Simulation summary

PBEsol ΔSCF on r2SCAN geometries predicts that a vanadium-on-Si substitution in beta-Si3N4 (P6_3/m) (charge +1, atom: Si with 4 N at 1.72 to 1.77 Å, 3.1 Å from the defect) (remark: such values missed their lab check; the frozen core may make Si's shifts 10 to 20% too large) has a core-level Si 2p binding-energy shift (relative to the perfect crystal) of 0.54 eV.
HSE06 ΔSCF on r2SCAN geometries gives the V_Ga–Si_Ga complex in InGaZnO4 (P2/m) (Ga and Zn ordered in rows, charge -2, atom: Si with 4 O at 1.60 to 1.68 Å, part of the defect) (remark: such values missed their lab check; the frozen core may make Si's shifts 10 to 20% too large) a core-level Si 2p binding-energy shift (relative to Si on Ga's site at charge +1) of -1.25 eV.
r2SCAN ΔSCF predicts that the F_i–Al_Si complex in Si (charge 0, atom: Si with 1 F at 1.69 Å and 3 Si at 2.33 Å, 1.7 Å from the defect) (remark: such values missed their lab check; one k-point can split like atoms by about 0.3 eV; the frozen core may make Si's shifts 10 to 20% too large) has a core-level Si 2p binding-energy shift (relative to the perfect crystal) of 1.30 eV, an initial-state part of the Si 2p shift (relative to the perfect crystal) of 1.08 eV and a final-state (screening) part of the Si 2p shift (relative to the perfect crystal) of 0.22 eV.
PBEsol ΔSCF on HSE06 geometries gives a Si atom (bonded to 4 Si at 2.35 to 2.36 Å; 2.1 Å into the Si from the interface) in a stack of pseudomorphic Ge on Si(001) (remark: atoms' shifts narrowly missed their lab check; one small model of the interface; the frozen core made Si's shifts 12% too large in test molecules) a core-level Si 2p binding-energy shift (relative to the mean line inside the Si) of -0.02 eV, an initial-state part of the Si 2p shift (relative to the mean line inside the Si) of -0.01 eV and a final-state (screening) part of the Si 2p shift (relative to the mean line inside the Si) of -0.01 eV.